First-principles data

We ran an optimally tuned hybrid (PBE-based, with a spin-orbit correction) on monoclinic SrGe3S4 in Pm, #6 and found that its calculated E_g,dir − E_g,fund (OT hybrid functional) is 0.00 eV.

We ran an optimally tuned hybrid (PBE-based, with a spin-orbit correction) on Y7Cu3Te12 in P1 and found that its calculated E_g,dir − E_g,fund (OT hybrid functional) is 0.97 eV.

We ran an optimally tuned hybrid (PBE-based, with a spin-orbit correction) on rhombohedral CdInAsS in R3m, #160 and found that its calculated E_g,dir − E_g,fund (OT hybrid functional) is 0.00 eV.

When YTa3O9 in P21/m is calculated with an optimally tuned hybrid (PBE-based, with a spin-orbit correction), the calculated E_g,dir − E_g,fund (OT hybrid functional) is 0.15 eV.

We ran an optimally tuned hybrid (PBE-based, with a spin-orbit correction) on wurtzite-derived Zn3MoN4 and found that its calculated E_g,dir − E_g,fund (OT hybrid functional) is 0.28 eV.

We ran an optimally tuned hybrid (PBE-based, with a spin-orbit correction) on trigonal AlGeTe3 in P-31m, #162 and found that its calculated E_g,dir − E_g,fund (OT hybrid functional) is 0.05 eV.

When chalcopyrite LiGaTe2 is calculated with an optimally tuned hybrid (PBE-based, with a spin-orbit correction), the calculated E_g,dir − E_g,fund (OT hybrid functional) is 0.15 eV.

We ran an optimally tuned hybrid (PBE-based, with a spin-orbit correction) on orthorhombic YAl2N3 in Cmc21, #36 and found that its calculated E_g,dir − E_g,fund (OT hybrid functional) is 0.16 eV.

We ran an optimally tuned hybrid (PBE-based, with a spin-orbit correction) on trigonal ordered LiBr0.5Cl0.5 in P3m1, #156 and found that its calculated E_g,dir − E_g,fund (OT hybrid functional) is 0.00 eV.

We ran an optimally tuned hybrid (PBE-based, with a spin-orbit correction) on orthorhombic InAl2N3 in Cmc21, #36 and found that its calculated E_g,dir − E_g,fund (OT hybrid functional) is 0.00 eV.

When orthorhombic BiBr2F in Immm, #71 is calculated with an optimally tuned hybrid (PBE-based, with a spin-orbit correction), the calculated E_g,dir − E_g,fund (OT hybrid functional) is 0.09 eV.

We ran an optimally tuned hybrid (PBE-based, with a spin-orbit correction) on rhombohedral Mg2CdWO6 in R3, #146 and found that its calculated E_g,dir − E_g,fund (OT hybrid functional) is 0.18 eV.

When tetragonal LiGaSnSe4 in I-4, #82 is calculated with an optimally tuned hybrid (PBE-based, with a spin-orbit correction), the calculated E_g,dir − E_g,fund (OT hybrid functional) is 0.00 eV.

When triclinic RbSb2Se4 in P-1, #2 is calculated with an optimally tuned hybrid (PBE-based, with a spin-orbit correction), the calculated E_g,dir − E_g,fund (OT hybrid functional) is 0.43 eV.

When 1T-HfSe2 in P-3m1, #164 is calculated with an optimally tuned hybrid (PBE-based, with a spin-orbit correction), the calculated E_g,dir − E_g,fund (OT hybrid functional) is 1.01 eV.

When CaZnSi2O6 clinopyroxene is calculated with an optimally tuned hybrid (PBE-based, with a spin-orbit correction), the calculated E_g,dir − E_g,fund (OT hybrid functional) is 0.20 eV.